Simulation summary

| compound | space group | system | method | remark | surface energy [J/m²] |
|---|---|---|---|---|---|
| Nb5InC2 | Immm, #71 | (012) slab | r2SCAN | - | 2.21 |
| ZrPd6Tl | P4/mmm | (001) surface | r2SCAN | - | 1.20 |
| BeZnSi2As4 | I-4, #82 | (101) slab | r2SCAN+rVV10 | - | 1.13 |
| Mn5GeSi2 | Cmcm, #63 | (111) slab | r2SCAN+rVV10 | - | 2.00 |
| K2WO4 | Pnma, #62 | (011) slab | r2SCAN+rVV10 | - | 0.41 |
| Nb3S5 | P1 | (10-1) surface | r2SCAN+rVV10 | - | 0.84 |
| Sc4GeS2 | Cmcm, #63 | (023) slab | r2SCAN | - | 1.09 |
| Pr3GaO6 | Cmc21, #36 | (021) slab | r2SCAN+rVV10 | - | 1.45 |
| Na(O2)2 | P2/m, #10 | (102) slab | r2SCAN | - | 0.26 |
| Li5Ir3 | Fmmm, #69 | (001) slab | r2SCAN | perhaps lowered by a distortion | 0.78 |
| Co4RuGa | C2/m, #12 | (20-1) slab | r2SCAN | - | 2.11 |
| Li15Pb4 | I-43d, #220 | (321) slab | r2SCAN | - | 0.61 |